Computed values

- ScInGaN3 [P3m1, no. 156], (11-20) surface plane, 7.9 Å film: PBEsol workfunction 4.35 eV
- Ti3In, (0001) film, about 7 Å thick: r2SCAN+rVV10 workfunction 4.31 eV
- TiAl2, (001) film, about 12 Å thick, with Si for the outermost Al: PBEsol workfunction 3.97 eV
- TiWN [P3m1], (11-20) surface, 4.5 Å film: PBE workfunction 3.37 eV
- PdSeS [P2_1/c, no. 14], (001) surface plane, 8.7 Å film: PBEsol workfunction 4.82 eV
- PdNiGeSi [P21/m], (010) surface, 6.9 Å film: r2SCAN+rVV10 workfunction 4.72 eV
- Au2Al, (110) surface slab, about 9 Å thick, with Hf for the outermost Al: PBE workfunction 4.57 eV
- stumpflite (PtSb), (10-10) surface plane, 11.0 Å film: vdW-DF-C09 workfunction 4.58 eV